Calculated properties

Calculations on a Ni-for-Pt substitution (Ni<sub>Pt</sub>) (next to 2 Li and 10 Pt) in LiPt<sub>7</sub> (No. 225) (1 of 28 replaced) with PBEsol yield a density of states within about 0.4 eV of the Fermi level of 0.992 states/eV per atom.